Q: What does r2SCAN+rVV10 give for one Ne atom in amorphous GeSe₂ network (at one cell's bottleneck, in a ring of 11 Ge and 11 Se atoms, centred 2.49 Å from the nearest atom of the undisturbed glass, closest contact Ne to Se 2.75 Å) (remark: a learned potential made the glass; the top is approximate, as no saddle converged)?
A: The length of the hop over the barrier is 8.0 Å, the largest net move of an atom of the glass in the hop over the barrier is 0.2 Å, the barrier of that single hop from its shallower side (at coarser settings) is 0.37 eV and the barrier of that single hop from its deeper side (at coarser settings) is 0.39 eV.

Task: estimate the r2SCAN+rVV10 result for one He atom in amorphous MgSiO₃ network (at one cell's bottleneck, in a ring of 1 Mg, 4 Si and 5 O atoms, centred 1.71 Å from the nearest atom of the undisturbed glass, closest contact He to O 2.12 Å) (remark: a learned potential made the glass).
Answer: length of the hop over the barrier 6.0 Å, largest net move of an atom of the glass in the hop over the barrier 0.1 Å, barrier of that single hop from its shallower side (at coarser settings) 0.94 eV and barrier of that single hop from its deeper side (at coarser settings) 0.96 eV

Q: What does r2SCAN+rVV10 give for one N2 molecule in amorphous Si₂N₂O network (at one cell's bottleneck, in a ring of 7 Si, 5 N and 2 O atoms, centred 1.54 Å from the nearest atom of the undisturbed glass, closest contact N to O 2.27 Å) (remark: a learned potential made the glass; for the intact gas, which may also react with the glass)?
A: The length of the hop over the barrier is 4.5 Å, the largest net move of an atom of the glass in the hop over the barrier is 0.3 Å, the barrier of that single hop from its shallower side (at coarser settings) is 1.75 eV and the barrier of that single hop from its deeper side (at coarser settings) is 3.75 eV.

Task: estimate the r2SCAN+rVV10 result for one CH4 molecule in amorphous GeS₂ network (single-cell bottleneck, center-to-nearest-atom distance 2.02 Å in the pristine glass, closest approach 2.69 Å between H and S) (remark: a learned potential made the glass; the top is approximate, as no saddle converged).
Answer: length of the hop over the barrier 4.6 Å, largest net move of an atom of the glass in the hop over the barrier 0.5 Å, barrier of that single hop from its shallower side (at coarser settings) 0.41 eV and barrier of that single hop from its deeper side (at coarser settings) 0.72 eV

Task: estimate the r2SCAN+rVV10 result for one HF molecule in a-SiOₓ (x = 1.75, Si₄₀O₇₀ model) (at one cell's bottleneck, in a ring of 8 Si and 7 O atoms, centred 2.09 Å from the nearest atom of the undisturbed glass, closest contact H to O 1.57 Å) (remark: the glass is a bond-switching model; one of the path's saddles is unconfirmed, so the barrier may be too low).
Answer: length of the hop over the barrier 3.6 Å, largest net move of an atom of the glass in the hop over the barrier 0.3 Å, barrier of that single hop from its shallower side (at coarser settings) 0.16 eV and barrier of that single hop from its deeper side (at coarser settings) 0.53 eV